| Formula | Symmetry | System | Method | Nearest-neighbour Cu–O distance, charge state +3 [Å] | Δr(Cu) from the lattice site, q = +3 [Å] | Nearest-neighbour Cu–O distance, charge state +2 [Å] | Δr(Cu) from the lattice site, q = +2 [Å] | Nearest-neighbour Cu–O distance, charge state -3 [Å] | Δr(Cu) from the lattice site, q = -3 [Å] |
|---|---|---|---|---|---|---|---|---|---|
| rhombohedral LiNbO$_{3}$ | R3c | substitutional Cu impurity at the Nb site | r²SCAN | 1.80 | 0.62 | 1.87 | 0.55 | 1.96 | 0.08 |